First-principles data

SG4 run on Bi2Sb2Ga2Te9 in C2/m, ultrathin sheet, 1 layer (remark: doubtful: it includes the strain energy of another functional's geometry) finished: enthalpy of formation = -0.12 eV atom⁻¹
r²SCAN+D3(BJ) run on ZrCl2I2 in C2/c finished: enthalpy of formation = -1.73 eV atom⁻¹
r2SCAN meta-GGA run on TaRh3 in P63/mmc finished: enthalpy of formation = -0.62 eV atom⁻¹
DFT (PBEsol) run on PtAuPdCu3 in I4/mmm finished: enthalpy of formation = -0.11 eV atom⁻¹